{"compound": "amorphous Ga2O3", "system": "Ga atom (neighbours O at 1.84, 1.86, 1.90 and 1.93 Å; nearest metal Ga at 2.84 Å; 2.55 Å from the defect) at an O vacancy (charge +2; the missing O was bonded to 3 Ga; nearest metals Ga at 2.3 Å, Ga at 2.3 Å, Ga at 2.5 Å, Ga at 3.1 Å and Ga at 3.1 Å)", "method": "LAK ΔSCF on r2SCAN geometries", "remark": "not checked against measurements; a learned potential made the glass; without the cell's charged background, about 0.2 eV higher per unit of positive charge", "gallium 2p core-level binding energy minus its mean value in the film without defects [eV]": 0.67}
{"compound": "amorphous phase of In-Ga-Zn-O with 1:3:6 cation stoichiometry", "system": "Ga atom (with a share of the trapped electrons; neighbours O at 1.86, 1.87 and 1.94 Å; nearest metal Ga at 2.47 Å; 3.95 Å from the defect) at interstitial H (charge -1; as a hydroxyl; nearest metals Zn at 2.4 Å, In at 2.6 Å, Ga at 2.6 Å, Ga at 2.6 Å and Zn at 2.7 Å)", "method": "LAK ΔSCF on r2SCAN geometries", "remark": "not checked against measurements; a learned potential made the glass; metals trap two of the electrons, and in HSE06 such forms are almost never as stable as charge +1; without the cell's charged background, about 0.2 eV higher per unit of positive charge", "gallium 2p core-level binding energy minus its mean value in the film without defects [eV]": -0.94}
{"compound": "amorphous Ga-Zn mixed oxide with a molar Ga-to-Zn ratio of 1:2", "system": "Ga atom (with a share of the trapped electrons; neighbours O at 1.86, 1.93 and 2.00 Å; nearest metal Zn at 2.60 Å; 1.72 Å from the defect) at an O vacancy (charge 0; the missing O was bonded to 1 Ga and 3 Zn; nearest metals Zn at 1.5 Å, Ga at 1.7 Å, Zn at 2.2 Å, Zn at 2.2 Å and Zn at 3.3 Å)", "method": "LAK ΔSCF on r2SCAN geometries", "remark": "not checked against measurements; a learned potential made the glass", "gallium 2p core-level binding energy minus its mean value in the film without defects [eV]": -0.38}
{"compound": "amorphous Ga-Zn mixed oxide with a molar Ga-to-Zn ratio of 2:1", "system": "random atom, defect-free", "method": "HSE06 ΔSCF on r2SCAN geometries", "remark": "not checked against measurements; a learned potential made the glass", "Ga 2p BE shift vs. the defect-free film's Ga mean (average of 16 sites) [eV]": -0.05, "ΔBE(Ga 2p) relative to the Ga mean in the defect-free film (min of 16 sites) [eV]": -0.50, "Ga 2p core-level shift (CLS) from the mean Ga 2p BE of the defect-free film, maximum across 16 sites [eV]": 0.30, "1-standard-deviation spread of the Ga 2p XPS chemical shift over 16 sites [eV]": 0.23, "O 1s BE shift vs. the defect-free film's O mean (average of 64 sites) [eV]": 0.04, "ΔBE(O 1s) relative to the O mean in the defect-free film (min of 64 sites) [eV]": -1.14}
{"compound": "amorphous In-Ga-Zn oxide (In:Ga:Zn = 1:1:2)", "system": "metal with a share of the trapped electrons at an O vacancy (charge 0)", "method": "r2SCAN ΔSCF", "remark": "not checked against measurements; a learned potential made the glass; some sites include a lasting rearrangement of the glass", "average Ga 2p binding energy shift for 22 sites occupied by Ga, with respect to the Ga average in the defect-free film [eV]": -0.35, "lowest Ga 2p binding energy shift among 22 Ga sites with respect to the Ga average in the defect-free film [eV]": -0.78, "shift in Ga 2p core-electron binding energy (ΔCEBE) from the Ga average of the film without defects, maximum of 22 gallium sites [eV]": 0.13, "1-sigma scatter of the Ga 2p core-electron binding energy shift (ΔCEBE) across 22 sites where the atom concerned is gallium [eV]": 0.24}
{"compound": "amorphous In-Ga oxide (In:Ga = 1:1)", "system": "Ga atom (with a share of the trapped electrons; neighbours O at 1.93, 1.96 and 2.00 Å; nearest metal In at 2.80 Å; 1.57 Å from the defect) at an O vacancy (charge 0; the missing O was bonded to 3 In and 1 Ga; nearest metals Ga at 1.6 Å, In at 2.1 Å, In at 2.6 Å, In at 2.6 Å and Ga at 3.6 Å)", "method": "HSE06 ΔSCF on r2SCAN geometries", "remark": "not checked against measurements; a learned potential made the glass", "gallium 2p core-level binding energy minus its mean value in the film without defects [eV]": -0.11}
{"compound": "amorphous In-Ga mixed oxide with a molar In-to-Ga ratio of 1:5", "system": "Ga atom (with a share of the trapped electrons; neighbours O at 1.85, 1.86 and 1.92 Å; nearest metal Ga at 2.44 Å; 4.18 Å from the defect) at interstitial H (charge -1; as a hydroxyl; nearest metals Ga at 2.6 Å, Ga at 2.6 Å, Ga at 2.7 Å, Ga at 2.8 Å and Ga at 3.0 Å)", "method": "r2SCAN ΔSCF", "remark": "not checked against measurements; a learned potential made the glass; metals trap two of the electrons, and in HSE06 such forms are almost never as stable as charge +1; includes a lasting rearrangement of the glass; without the cell's charged background, about 0.2 eV higher per unit of positive charge", "gallium 2p core-level binding energy minus its mean value in the film without defects [eV]": -0.49}
{"compound": "amorphous In-Ga-Zn oxide (In:Ga:Zn = 3:1:1)", "system": "Ga atom (neighbours O at 1.81, 1.82, 1.89 and 1.95 Å; nearest metal In at 3.00 Å), defect-free, quenched sample 6", "method": "r2SCAN ΔSCF", "remark": "not checked against measurements; a learned potential made the glass", "gallium 2p core-level binding energy minus its mean value in the film without defects [eV]": 0.35}